formula	method	E_form [eV/atom]	experimental value
marcasite-type ruthenium dinitride	PET-OMat-S (machine-learned potential)	0.27	-
α-copper indium diselenide	r²SCAN	-0.56	formation enthalpy = -200 kJ/mol